At the LDA level, Mg4SiGeO8 (space group P3m1) shows a formation energy of -2.89 eV per atom.
According to r2SCAN, ScPt2Zn2Ga2 (space group R-3m) has a formation energy of -0.72 eV per atom.